When the Zn–H complex (Zn(Al)–H(i)) in wurtzite AlN (P6_3mc) (charge -1, spin 1/2, about Cs symmetry, nucleus: Zn with 4 N at 2.01 to 2.04 Å, part of the defect, 2.37 Å from the atom with the most spin) is calculated with HSE06 hybrid DFT (remark: this charge is never the stable one), the quadrupole coupling eQVzz/h of ⁶⁷Zn is -3.33 MHz, the field-gradient asymmetry η is 0.02, the net spin on the atom (in its Voronoi cell) is 0.000 electrons, the net s spin on the atom (in its PAW sphere) is 0.001 electrons and the net p spin on the atom (in its PAW sphere) is -0.001 electrons. We ran r2SCAN on HSE06 geometries on Li on Zn's site next to Na on Zn's site in wurtzite ZnO (P63mc) (charge -1, spin 1/2, about C1 symmetry, nucleus: Zn with 4 O at 1.94 to 2.01 Å, 2.01 Å from the atom with the most spin) and found that its quadrupole coupling eQVzz/h of ⁶⁷Zn is 8.57 MHz and its net spin on the atom (in its Voronoi cell) is 0.015 electrons. When the Zn–Cr complex (Zn(Si)–Cr(i)) in diamond cubic Si (Fd-3m) (charge -1, spin 5/2, about C3v symmetry, nucleus: Zn with 4 Si at 2.28 to 2.45 Å and 1 Cr at 2.48 Å, part of the defect, 2.48 Å from the atom with the most spin) is calculated with PBEsol on HSE06 geometries, the quadrupole coupling eQVzz/h of ⁶⁷Zn is -29.7 MHz and the net spin on the atom (in its Voronoi cell) is 0.057 electrons. We ran DD-PBE0 on HSE06 geometries on W at the Ga position in InGaZnO4 (P2/m) (Ga and Zn ordered in rows, charge +2, spin 1/2, about Cs symmetry, nucleus: Zn with 4 O at 1.92 to 2.06 Å, 3.3 Å from the atom with the most spin, mean of 2 alike) (remark: sensitive to the k-mesh) and found that its quadrupole coupling eQVzz/h of ⁶⁷Zn is 14.4 MHz and its net spin on the atom (in its Voronoi cell) is 0.001 electrons.